Within PET-OMat-S (machine-learned potential), InAlGa2P2Bi2 [Amm2, #38] is found to have a transverse speed of sound in a polycrystal of 2.083 km/s and an elastic Debye temperature of 227.2 K.
AlSr2AsO6 [Fm-3m, #225] was studied in RPA@r²SCAN, where its formation energy equals -2.79 eV per atom.
Cu2InGaTe4 [I-42m] was studied in MACE-MPA-0 (machine-learned potential) (remark: without LO-TO splitting), where its highest zone-center phonon equals 194 cm⁻¹.
Within LDA, Hf2N2O [I4/mmm] is found to have a calculated smallest direct gap of 2.096 eV.
Within r2SCAN, NiLiMg2 [P4/mmm, #123] is found to have a resistivity times mean free path, ρλ (along c) of 10.39 10⁻¹⁶ Ω m².
VZr2B4 [Immm, #71] was studied in r2SCAN (remark: without LO-TO splitting), where its highest zone-center phonon equals 877 cm⁻¹.
SnIn2ZnN4 [I-4, #82] (applied [100]–[001] shear of +2.25%) was studied in r²SCANh, where its calculated band gap equals 0.67 eV.
AlAgSeS [I212121, #24] was studied in HSE06, where its density equals 4.433 g/cm³, its mean distance to the nearest neighbour equals 2.380 Å, its lattice constant a equals 5.798 Å, its lattice constant b equals 5.955 Å, its lattice constant c equals 10.67 Å and its mean distance from Se to its 4 nearest neighbours equals 2.528 Å.